Formula & Symmetry & Theory & Enthalpy of mixing ΔH$_{mix}$ from the Ima2 end members SnGeN$_{2}$ and SnHfN$_{2}$ [meV/atom] \\
\hline
monoclinic GeHfN$_{4}$Sn$_{2}$ & Cm & optB88-vdW & -1.727 \\